Simulation summary

tetragonal Al4GaPd [I4_1/amd]; r²SCAN; ratio of absorption cross-section to particle volume for a small sphere suspended in water at wavelengths of 400 to 700 nm: 7.4 μm²/μm³; ratio of absorption cross-section to particle volume for a small sphere suspended in water at wavelengths of 700 to 1350 nm: 7.6 μm²/μm³
PtAgAu3 [C2/c]; r²SCAN; ratio of absorption cross-section to particle volume for a small sphere suspended in water at wavelengths of 400 to 700 nm: 22 μm²/μm³; ratio of absorption cross-section to particle volume for a small sphere suspended in water at wavelengths of 700 to 1350 nm: 5.2 μm²/μm³
tetragonal Ni2FeTi [P4/mmm]; r²SCAN; ratio of absorption cross-section to particle volume for a small sphere suspended in water at wavelengths of 400 to 700 nm: 9.1 μm²/μm³; ratio of absorption cross-section to particle volume for a small sphere suspended in water at wavelengths of 700 to 1350 nm: 2.6 μm²/μm³
tetragonal AlNi6Si [P4/mmm]; r²SCAN; ratio of absorption cross-section to particle volume for a small sphere suspended in water at wavelengths of 400 to 700 nm: 20 μm²/μm³; ratio of absorption cross-section to particle volume for a small sphere suspended in water at wavelengths of 700 to 1350 nm: 4.1 μm²/μm³